We ran r2SCAN meta-GGA on OsGe2 in C2/m and found that its bulk over shear modulus is 1.51, its longitudinal sound speed is 5.36 km/s, its transverse sound speed is 3.18 km/s, its mean sound speed is 3.52 km/s, its Debye temperature is 419 K and its minimum lattice thermal conductivity is 1.0 W/(m K).
We ran r2SCAN+rVV10 on LaAmI4 in C2/c and found that its net magnetic moment is 0.00 μB per atom.
We ran r2SCAN+rVV10 on Cs2AuHgCl in P4/nmm and found that its field gradient Vzz (Cl) is -0.50 ×10²¹ V/m², its field gradient's asymmetry (Cl) is 0.00, its quadrupole coupling size (Cl) is 0.978 MHz and its highest NQR line (Cl) is 0.489 MHz.
When Hf4CoRh3 in I4/mmm is calculated with r2SCAN meta-GGA, the volume is 17.0 Å³ per atom.
We ran r2SCAN+rVV10 on Na3Ce2ZrSe6 in C2/m and found that its field gradient Vzz (Zr) is 4.84 ×10²¹ V/m², its field gradient's asymmetry (Zr) is 0.46, its quadrupole coupling size (Zr) is 20.6 MHz and its highest NQR line (Zr) is 5.95 MHz.
When Na7US6 in R3 is calculated with r2SCAN shifted to the HSE06 gap, the refractive index at 589 nm (across c) is 2.11 and the refractive index at 589 nm (along c) is 2.08.
We ran r2SCAN+U on MgMn2O4 in P2_1 and found that its mean Bader basin volume (Mg) is 4.8 Å³, its mean Bader basin volume (Mn) is 8.1 Å³ and its mean Bader basin volume (O) is 12.2 Å³.
When (NH4)2BeF4 in Pnma is calculated with r2SCAN+rVV10, the nearest neighbours (N–H) is 1.02 Å and the nearest neighbours (Be–F) is 1.54 Å.
When Y4Pd3Sn in Pmm2 is calculated with r2SCAN meta-GGA, the volume is 23.7 Å³ per atom.
When Rb2Cd2PdBr8 in C2/m is calculated with r2SCAN+rVV10, the calculated least direct gap is 1.80 eV.
When Ag3ReBr8 in C222 is calculated with r2SCAN+rVV10, the mean Bader charge (Ag) is 0.58 e, the mean Bader charge (Re) is 1.49 e and the mean Bader charge (Br) is -0.40 e.
We ran r2SCAN meta-GGA on Y4Pt5Zn in C2/m and found that its elastic constant (C44) is 54.6 GPa, its elastic constant (C55) is 31.1 GPa, its elastic constant (C66) is 48.5 GPa, its elastic constant (C15) is 3.1 GPa, its elastic constant (C25) is 0.6 GPa and its elastic constant (C35) is 1.9 GPa.
We ran r2SCAN+rVV10 on AgInSnTe4 in I-4 and found that its electron mass (in the ab plane) is 0.39 m_e and its electron mass (along c) is 0.35 m_e.
When Y2ScHfP4 in P2/m is calculated with r2SCAN meta-GGA, the mean Bader charge (Y) is 1.80 e, the mean Bader charge (Sc) is 1.70 e, the mean Bader charge (Hf) is 1.93 e and the mean Bader charge (P) is -1.81 e.
We ran r2SCAN+rVV10 shifted to the HSE06 gap on GeS in P4/nmm and found that its calculated onset above band gap is 0.02 eV, its onset of direct absorption at 10 per μm is 1.56 eV, its direct absorption at 589 nm is 60 per μm and its efficiency of an ideal solar cell 0.5 μm thick by direct absorption is 32.2 %.
When Sr2CeThP4 in P2/m is calculated with r2SCAN+rVV10, the electron mass (along b) is 11 m_e, the electron mass (at 4° from [101]) is 21 m_e and the electron mass (at 5° from [10−1]) is 46 m_e.
We ran r2SCAN meta-GGA on Ca3Y5 in P4/mmm and found that its largest spin moment within a sphere is 0.55 μB.
We ran r2SCAN meta-GGA on WMoMn2P4 in P-6m2 and found that its field gradient Vzz (Mn) is -3.06 ×10²¹ V/m², its field gradient's asymmetry (Mn) is 0.00, its quadrupole coupling size (Mn) is 24.4 MHz and its highest NQR line (Mn) is 7.32 MHz.
We ran r2SCAN meta-GGA on Li8GdO6 in R-3 and found that its quadrupole coupling size (O) is 0.646 MHz and its highest NQR line (O) is 0.185 MHz.
We ran r2SCAN meta-GGA on Fe2Co in P-3m1 (remark: metallic, and in good metals electrons carry most of the heat) and found that its bulk over shear modulus is 1.90, its longitudinal sound speed is 6.37 km/s, its transverse sound speed is 3.55 km/s, its mean sound speed is 3.95 km/s, its Debye temperature is 522 K and its minimum lattice thermal conductivity is 1.5 W/(m K).
We ran GW (G0W0@r2SCAN) on Ba3Ta6Si4O26 in P-62m and found that its calculated least direct gap is 5.20 eV, its quasiparticle weight at valence top is 0.76, its quasiparticle weight at conduction bottom is 0.81, its calculated band gap with spin-orbit coupling is 5.17 eV and its calculated least direct gap with spin-orbit coupling is 5.17 eV.
When Tl2AgBr3Cl in Amm2 is calculated with HSE06 hybrid DFT, the calculated band gap is 0.81 eV.
When La2Au3Ga5 in Ibam is calculated with r2SCAN meta-GGA, the field gradient Vzz (La) is 5.45 ×10²¹ V/m², the field gradient's asymmetry (La) is 0.26, the quadrupole coupling size (La) is 27.1 MHz and the highest NQR line (La) is 5.77 MHz.
When Ba8IrAg2Au in P2/m is calculated with r2SCAN meta-GGA, the plasma frequency is 1.93 eV, the rms Fermi velocity is 3.23 ×10⁵ m/s, the resistivity times mean free path is 45.1 ×10⁻¹⁶ Ω m², the lowest plasma frequency is 1.73 eV, the highest plasma frequency is 2.10 eV and the resistivity times mean free path along best axis is 37.8 ×10⁻¹⁶ Ω m².